Calculated properties

When high cristobalite (SiO$_{2}$) is calculated with HSE06 hybrid DFT, the electronic contribution to the dielectric constant is 1.98, the refractive index n is 1.41, the birefringence Δn is 0.000, the sub-gap reflectivity R is 0.029 and the high-frequency polarizability α$_{∞}$ is 2.98 Å³ per formula unit. In experiments on it, the refractive index is 1.393 (dodecasil 3C, at 589 nm, mean index, guest-free microporous framework). In experiments on SiO2 (phase not stated), the electronic permittivity is 2.3 (square of refractive index). In experiments on SiO2 (quartz, P3121), the size of the birefringence is 0.009 (amethyst quartz). When La$_{2}$MnZrS$_{6}$ (lanthanum manganese zirconium sulfide) (P2$_{1}$/c, monoclinic) is calculated with HSE06 hybrid DFT, the electronic contribution to the dielectric constant is 7.20, the refractive index n is 2.68, the birefringence Δn is 0.096, the sub-gap reflectivity R is 0.209 and the high-frequency polarizability α$_{∞}$ is 36.5 Å³ per formula unit.